According to r²SCAN+SOC, monoclinic CH2HgN5 in P2_1/c has a r2SCAN gap with the coupling of 3.62 eV.
At the r²SCAN+SOC level, t-CPPD (Ca2P2O7·2H2O) shows a r2SCAN gap with the coupling of 5.88 eV.
According to r²SCAN+SOC, monoclinic Ca4GeI4 in C2/m has a r2SCAN gap with the coupling of 0.81 eV.
According to r²SCAN+SOC, tetragonal Cs3InBr6 in P4_2/m has a r2SCAN gap with the coupling of 3.14 eV.
At the r²SCAN+SOC level, HgGa2SeS3 in P1 shows a r2SCAN gap with the coupling of 1.80 eV.
At the r²SCAN+SOC level, NaLiCu2O4 in Cm shows a r2SCAN gap with the coupling of 0.35 eV.
At the r²SCAN+SOC level, K2ZrGeS5 in Cmc21 shows a r2SCAN gap with the coupling of 1.16 eV.
At the r²SCAN+SOC level, cubic NaSrHfSbO6 in F-43m shows a r2SCAN gap with the coupling of 4.45 eV.
At the r²SCAN+SOC level, tetragonal RbTlI2 in P4/mmm shows a r2SCAN gap with the coupling of 1.80 eV.
According to r²SCAN+SOC, orthorhombic Bi2ZrS5 in Cmcm has a r2SCAN gap with the coupling of 1.14 eV.
At the r²SCAN+SOC level, monoclinic Rb4AgAuSb2 in C2/m shows a r2SCAN gap with the coupling of 1.39 eV.
According to r²SCAN+SOC, tetragonal Cs2Rb2OCl2 in I4/mmm has a r2SCAN gap with the coupling of 1.30 eV.